* Mg2AlCr3S8 [No. 166]: r2SCAN convex hull distance ΔE_hull 1 meV/atom, energy of cohesion 4.22 eV/atom, mass density 3.07 g/cm3